Within DFT (r2SCAN), BaCaLa2Co in P4/mmm is found to have a largest spin moment within a sphere of 0.80 μB.
Ca2MgMnSe4 in P2/m was studied in DFT (r2SCAN), where its largest spin moment within a sphere equals 4.50 μB.